DFT results

At the r2SCAN+rVV10 level, Sc2Sn3N4 in P3m1 shows a volume per atom of 15.1 Å^3/atom.